{"formula": "adsorbate-free Ni(111)", "case": "Cl atom (in Cl4Mo; bonded to Mo, and to Ni of the surface; one of 2 alike) of the adsorbed product of the step MoCl5 → MoCl4* + Cl*, θ = 1.20 nm⁻²", "xc": "PBEsol ΔSCF on r2SCAN+rVV10 geometries", "remark": "its lab check passed, but had no case like this; the product may have lower forms", "Cl 2p3/2 binding energy (referenced to the Fermi level, calibrated to one measured line) [eV]": 198.42}